Calculated properties

phosphorus-doped 4H-SiC (P6_3mc) containing 1.3×10²¹ cm⁻³ of substitutional P_Si (2.78% of that sublattice), ordered array of neutral impurities on quasi-cubic (k) sites, 4 nearest-neighbor C, pure host's r2SCAN lattice, local symmetry 3m, spin-orbit coupling neglected by HSE06 on r2SCAN geometries (remark: not checked against measurements; another form is close in energy, and other methods may prefer it) -> band velocity relative to the undoped band's (corrected for the array's band folding, at the Fermi surface) 0.98, spectral weight kept by the unfolded band (at the Fermi surface) 96 %, share of the band on P (at the Fermi surface) 4.9 %, share of the band on the replaced atom before doping (at the Fermi surface) 1.9 %